Calculated properties

DFT (PBEsol) run on FeBi2SnO6 (P21/c) finished: K0 = 152 GPa
DFT (PBEsol) run on Ni6CuAl5 (Immm, no. 71), iron replacing nickel (Fe_Ni) (next to 6 Al, 2 Cu and 6 Ni), x_Fe = 16.7% finished: a-axis lattice constant = 4.033 Å, unit cell dimension b = 5.666 Å, lattice parameter c = 12.09 Å, ⟨d⟩ from the doped site to its 14 NNs = 2.623 Å, ΔV_atom/V_atom = -0.383 %